MgHgTeSe in R3m | r²SCAN+rVV10 | shear modulus: 14 GPa | Young's modulus: 38 GPa